Computed values

| Crystal | Space group | Functional | ΔH$_{f}$ [eV atom⁻¹] |
|---|---|---|---|
| RhCu$_{5}$ | R32 | OFR2 | 0.04 |